DFT results

- Li3Fe(O2)3 in P6_322, no. 182: HSE06 hybrid DFT net moment 0.00 μB/atom
- Sr2VO4 in I4/mmm, no. 139: r2SCAN+U density 5.21 g/cm³, energy above competing phases -12 meV/atom